First-principles data

| formula | symmetry | case | theory | lowest zone-center optical phonon frequency (negative if imaginary) [cm⁻¹] |
|---|---|---|---|---|
| B2 NiAl | Pm-3m | +0.8% biaxial strain in the (110) plane | PET-MAD-S 1.6 (machine-learned potential) | 288.2 |
| Co2 Fe3 | C2/m | - | EAM (force field) | 177.7 |
| Al2 Co1 Ni1 | P4/mmm | under 1.5 GPa pressure | EAM (force field) | 174.2 |
| Al2 Co1 Ru1 | Fm-3m | - | SevenNet-0 (machine-learned potential) | 97.12 |
| HgZn3Te4 | P3m1 | - | DFT-PBE | 21.35 |
| hexagonal CdSe | - | -1.6% equibiaxial strain in (0001) | DFT-PBEsol | 30.73 |
| half-Heusler YPdBi | - | +3% strain along [110], no Poisson relaxation | PET-MAD-S 1.6 (machine-learned potential) | 113.3 |
| PtPdAu2 | P2/m | - | PET-MAD-S 1.6 (machine-learned potential) | 33.60 |